| formula | space group | case | theory | nearest-neighbour Ar–O distance, charge state +4 [Å] | nearest-neighbour Ar–O distance, charge state 0 [Å] |
|---|---|---|---|---|---|
| B-Nb2O5 | C2/c | interstitial Ar | hybrid DFT (HSE06) | 2.53 | 2.42 |